Si(111) with a full OH monolayer on the surface Si atoms, after 7.8 nm⁻² of the OH have been replaced by Cl, reaction OH(surface) + 1/2 Cl2(g) → Cl(surface) + 1/2 O2(g) + 1/2 H2(g), 1.15 nm² cell by HSE06//r²SCAN+rVV10 (remark: r2SCAN+rVV10 missed its lab check on metals) -> mean reaction energy between zero coverage and this coverage 1.53 eV
vapor-phase conversion of MoCl4 and GeH3 into MoCl3 and GeH3Cl by an abstraction mechanism by transition-state theory with Eckart tunneling on CCSD(T)//ωB97X-D3(BJ) (remark: not checked against measurements; overstated, as the saddle lies below the reactants; its basis overbinds saddles with such heavy atoms, so the barrier is probably too low) -> log10 k at 100 °C (high-pressure limit, k in cm³ molecule⁻¹ s⁻¹) -11.0, log10 k at 200 °C (high-pressure limit, k in cm³ molecule⁻¹ s⁻¹) -11.6, log10 k at 300 °C (high-pressure limit, k in cm³ molecule⁻¹ s⁻¹) -12.0, log10 k at 400 °C (high-pressure limit, k in cm³ molecule⁻¹ s⁻¹) -12.2
w-aluminum nitride, (Be_{Al}–B_{Al}) defect complex, in its lowest form at each charge by DFT-HSE06 (remark: not checked against measurements) -> ΔE_f (q = -1, E_F = E_VBM) at a hydrostatic volume change ΔV/V_0 = -1.5% -285 meV, ΔE_f (q = -1, E_F = E_VBM) at a hydrostatic volume change ΔV/V_0 = +1.5% 271 meV, E_form(ε_biax = -2%) − E_form(ε_biax = 0), (001) plane, q = -1, E_F = E_V -410 meV, E_form(ε_biax = +2%) − E_form(ε_biax = 0), (001) plane, q = -1, E_F = E_V 308 meV, strain-induced shift in formation energy for the lowest-energy defect orientation, uniaxial stress along [100], -1% strain, q = -1, E_F = E_VBM -71 meV, strain-induced shift in formation energy for the lowest-energy defect orientation, uniaxial stress along [100], +1% strain, q = -1, E_F = E_VBM 49 meV
c-boron nitride, (C_{B}–C_{B}) defect complex, charge -1, spin 1/2, about C1 symmetry, nucleus: B with 4 N at 1.55 to 1.61 Å, 2.65 Å from the atom with the most spin by r²SCAN on HSE06 geometries (remark: this charge is never the stable one; the sign means little, as η is near 1) -> boron-11 quadrupole coupling constant (QCC) 0.49 MHz
ALD surface step MoO2I2* + H* → MoO2I* + HI* on Mo(110) with 10.7 nm⁻² of preadsorbed H, 1.12 nm² cell by RPBE//rev-vdW-DF2 (remark: it may split as it lands; the path's real top is probably higher; only an estimate, as no saddle converged) -> barrier height from the separately adsorbed reactants 2.46 eV
layered hexagonal (held flat) AlN with Mg on 12.5% of the cation sites and Zr on 12.5% of the cation sites, with the dopants filling whole columns along c, stress-free, Al36Mg6Zr6N48 cell by DFT (LDA) (remark: not checked against measurements) -> ΔE relative to wurtzite 116.7 meV per formula unit
rutile germanium dioxide, (Si_{Ge}–Ga_{Ge}) defect complex, charge +1, spin 1, about Cs symmetry by DFT-HSE06 -> spin population summed over all Ga atoms -0.01 electrons, spin population summed over all Ge atoms -0.03 electrons, spin population summed over all O atoms 2.05 electrons, spin population summed over all Si atoms -0.01 electrons
a-GeS2, reaction S-S + NH3 → S-NH2 + H-S of one molecule with one S-S bond, at one 2.06 Å bond picked as typical, with the attacked S bonded to 2 S, and the leaving S to 1 S and 1 Ge at an angle of 96° to the bond by r²SCAN+rVV10 (remark: not checked against measurements; a learned potential made the glass) -> energy of the pre-reaction complex relative to the gas-phase molecule and the bare glass -0.46 eV
reaction Rh(EtCp)(chd)* → Rh(cyclo[C(CHCH3)CHCHCHCH])(chd)* + H* on Rh(111) precovered with 1.3 (EtCp) per nm², 1.57 nm² cell, chd: 1,3-cyclohexadiene by r²SCAN+rVV10//rev-vdW-DF2 (remark: the same calculation in rev-vdW-DF2 missed its lab check on clean surfaces' barriers; the slab's lower magnetic state isn't used) -> activation energy from the adsorbed reactant 0.38 eV, TS energy shift, covered minus clean surface, gas-referenced 0.42 eV
amorphous Ga-Zn oxide (Ga:Zn = 2:1), H on metal at interstitial H (charge -1) by LAK on r²SCAN geometries (remark: such values missed their lab check, which had only other elements; a learned potential made the glass; some sites include a lasting rearrangement of the glass; most sites probably have a lower form) -> mean magnitude of the ²H quadrupolar coupling constant C_Q over 32 sites 0.072 MHz, min. absolute ²H QCC (C_Q, 32 sites) 0.044 MHz, magnitude of the ²H NQCC C_Q, highest of 32 sites 0.092 MHz, 1σ variation over 32 sites in the unsigned ²H NMR quadrupolar coupling C_Q 0.013 MHz, size of the quadrupole coupling C_Q of ²H, mean over the 10 sites where it's bonded to 1 Ga 0.078 MHz, size of the quadrupole coupling C_Q of ²H, mean over the 5 sites where it's bonded to 2 Ga 0.078 MHz
amorphous oxide of Ga and Zn in the atomic ratio 1:1, O atom (bonded to 2 Ga and 1 Zn; 3.15 Å from the defect) at an O vacancy (charge +2; the missing O was bonded to 3 Ga; nearest metals Ga at 1.8 Å, Ga at 1.8 Å, Ga at 2.3 Å, Zn at 3.3 Å and Zn at 3.4 Å) by DFT-r2SCAN (remark: such values missed their lab check; a learned potential made the glass; includes a lasting rearrangement of the glass; the sign means little, as η is near 1) -> ¹⁷O C_Q 5.39 MHz, η_Q 0.94
out-diffusion of N toward the Si/Ti-terminated C54 TiSi2(131) surface, axes a < b < c, the most weakly bound atom of an adsorbed layer of 5.4 N atoms/nm² (4 per cell), with the others left on the surface, from its most stable site 2.15 to 4.3 Å deep to that up to 2.15 Å deep by RPBE + harmonic transition-state theory on rescaled rev-vdW-DF2 geometries and vibrations (remark: not checked against measurements) -> log10 of the rate coefficient in 1/s at 200 °C 0.5, log10 of the rate coefficient in 1/s at 300 °C 2.7, log10 of the rate coefficient in 1/s at 400 °C 4.2
lone chromium (Cr) atom on free-standing pristine monolayer h-BN, lattice stretched 2% in both in-plane directions by r²SCAN+rVV10 (remark: not checked against measurements; assumes that the spin changes freely) -> out-of-plane migration barrier through the layer from the landing site 5.59 eV
single manganese adatom on a bare TaC(100) surface, unreacted with the surface by DFT-PBEsol (remark: the same calculation in r2SCAN+rVV10 missed its lab check) -> energy released on adsorbing a free atom from vacuum (positive if exothermic) 2.60 eV
baddeleyite-type hafnium oxide, (Si_{Hf}–In_{Hf}) defect complex, charge 0, spin 1/2, about C1 symmetry, nucleus: In with 6 O at 2.09 to 2.32 Å, part of the defect, 2.95 Å from the atom with the most spin by r²SCAN on HSE06 geometries (remark: a lower, rearranged state exists) -> ¹¹⁵In nuclear quadrupole coupling constant 263 MHz, net unpaired spin inside the atomic Voronoi polyhedron 0.002 electrons
ordered Hf0.5Zr0.5O2 (Pc), Cr_{Hf}, net spin 1 μB at charge +1 and 2 μB at charge 0 by DFT-HSE06 (remark: such energies were too low in their lab check) -> vertical emission energy for radiative electron capture at charge state +1 3.22 eV